Simulation summary

B2 Mg3 Mn3 O10 [P1] by r2SCAN+U → shear modulus G 72.3 GPa, Young's modulus (Y) 188 GPa, Poisson ratio 0.30, ρ_calc 3.97 g/cm3, hydrostatic bulk modulus 158 GPa, universal elastic anisotropy index 1.2; vs experimental value: B2 Mg3 Mn3 O10 (pinakiolite, C2/m): density = 3.88 g/cm³ (single crystal, natural mineral, minor Fe, Ca, Pb)